We ran DFT-PBEsol on intergranular diffusion of Mo along the Σ5 (210)[001] symmetrical tilt boundary in fcc Rh (remark: the same calculation in r2SCAN missed its lab check) and found that its segregation energy from its most stable site in bulk Rh (negative if bound) is -0.07 eV. When a C atom (in C4H10GaO; bonded to 3 H and C; one of 2 alike) of the adsorbed product of the step O-GaEt2* + N2O → O-GaEt(OEt)* + N2 (earlier: GaEt3 binds at O-H and loses Et as C2H6) on hydroxylated β-Ga2O3(010), with 5.8 terminal OH and 5.8 bridging OH per nm² (coverage 0.73 per nm²) is calculated with r2SCAN ΔSCF on r2SCAN+rVV10 geometries (remark: its lab check passed, but had no case like this; the product may have lower forms), the core-level C 1s binding energy (from the vacuum level of the adsorbate-free surface, calibrated to one measured line) is 290.08 eV. We ran r2SCAN+rVV10 on the reaction O-Sc(C5H5)2* + H2O → O-Sc(C5H5)(OH)* + CpH (co-reactant's ligand exchange; following O-H* + ScCp3 → O-Sc(C5H5)2* + CpH; the grafted Sc is bonded to one O and one OH of the surface) on α-cristobalite SiO2(101) with 4.9 single silanols per nm² (1.63 nm² cell) and found that its highest occupied level of the slab (before the step, relative to vacuum) is -5.50 eV, its lowest unoccupied level of the slab (before the step, relative to vacuum) is -1.95 eV, its change in the cell's outward dipole (at the transition state, from the surface before the step) is 0.55 e Å and its Hirshfeld charge of the reacting Sc atom (at the transition state) is 0.88 e. When the protonolysis channel of the gas-phase RhCl3 + (CH3)2NNH2 reaction leading to Rh(CH3N(CH3)NH)Cl2 + HCl is calculated with ωB97X-D3(BJ) (remark: a ground state's spin is unsure), the reaction entropy at 298 K and 1 bar is -36.8 J/(mol K) and the zero-point contribution to the reaction enthalpy is -7.4 kJ/mol. We ran rev-vdW-DF2 on HCOO on Cl/Ru(0001) at an Cl precoverage of 5.9 atoms/nm² (slab cell with a surface area of 1.02 nm²) and found that its net Bader charge on the adsorbate is -0.56 e, its work function change on adsorption is -0.12 eV and its highest harmonic wavenumber of the adsorbate is 2966 cm-1. When S(O)-Ti(Hf) in monoclinic hafnium oxide (charge -1, spin 1/2, on the O site with 3 Hf at a mean 2.08 Å, about C1 symmetry, nucleus: O with 1 Ti at 2.02 Å and 3 Hf at 2.10 to 2.20 Å, 2.02 Å from the atom with the most spin) is calculated with r2SCAN on HSE06 geometries, the net spin on the atom (in its Voronoi cell) is 0.024 electrons. We ran DFT-r2SCAN on Mn(i) in zinc-blende aluminum phosphide (remark: a lower state may be missing) and found that its unpaired electrons (charge +2) is 5, its unpaired electrons (charge +1) is 4, its unpaired electrons (charge 0) is 3, its local moment on the Mn atom (charge +2, in its PAW sphere) is 3.94 μB, its local moment on the Mn atom (charge +1, in its PAW sphere) is 3.47 μB and its local moment on the Mn atom (charge 0, in its PAW sphere) is 2.97 μB. We ran r2SCAN on HSE06 geometries on Mg(Al)-Y(Al) in alpha-alumina (charge +2, spin 3/2, about C1 symmetry, nucleus: O with 4 Al at 1.88 to 2.06 Å, 2.43 Å from the atom with the most spin) (remark: in a test radical the isotropic part was over 25% off the all-electron value) and found that its isotropic ¹⁷O hyperfine coupling a is -11.1 MHz and its axial ¹⁷O hyperfine coupling b (A∥ = a + 2b) is -11.5 MHz. We ran DFT-HSE06 on Au(Si) in hafnium silicate (I41/amd, No. 141) (remark: spin-orbit coupling matters here, and is left out; less sure for a partly filled d or f shell; the host's gap may be too narrow) and found that its transition level above valence band (+1/0) is 1.18 eV, its transition level below conduction band (+1/0) is 6.07 eV, its transition level above valence band (0/-1) is 2.05 eV, its transition level below conduction band (0/-1) is 5.20 eV, its transition level above valence band (-1/-2) is 3.72 eV and its transition level below conduction band (-1/-2) is 3.53 eV. When Li(Al)-Sc(Al) in aluminum nitride (charge -2, atom: Li with 4 N at 2.00 to 2.06 Å, part of the defect) is calculated with HSE06 ΔSCF on r2SCAN geometries (remark: such values missed their lab check, which had only other elements), the core-level Li 1s binding-energy shift (relative to Li on Al's site at charge -2) is 0.06 eV. When an O atom (of a hydroxyl; neighbours Zn at 1.99 Å (which has 4 O), In at 2.35 Å (6 O), Zn at 2.42 Å (5 O); H at 0.968 Å; 0.97 Å from the defect) at interstitial H (charge -1; as a hydroxyl; nearest metals Zn at 2.4 Å, Zn at 2.7 Å, Zn at 2.7 Å, In at 2.8 Å and In at 2.9 Å) in amorphous oxide of In and Zn in the atomic ratio 1:3 is calculated with LAK ΔSCF on r2SCAN geometries (remark: a learned potential made the glass; it may ionize in a larger cell; metals trap two of the electrons, and in HSE06 such forms are almost never as stable as charge +1; includes a lasting rearrangement of the glass; without the cell's charged background, about 0.2 eV higher per unit of positive charge), the core-level O 1s binding-energy shift (relative to its element's mean in the defect-free film) is 1.09 eV. We ran PBEsol ΔSCF on r2SCAN+rVV10 geometries on a surface N atom (bonded to 2 Si, and to Ge of the adsorbate; 0.3 Å below the adsorbate-free surface's top heavy atom) beside reacted GeH4 (split into GeH3 (on N and Si) and H (on Si)) on bare (0001)-oriented β-Si3N4 surface (at a coverage of 0.67/nm²) (remark: its lab check passed, but had no case like this; the surface is metastable, as it has a lower form; other products may be lower) and found that its core-level N 1s binding energy (from the vacuum level of the adsorbate-free surface, calibrated to one measured line) is 403.61 eV and its core-level N 1s binding-energy shift (relative to the substrate's own line) is 0.80 eV.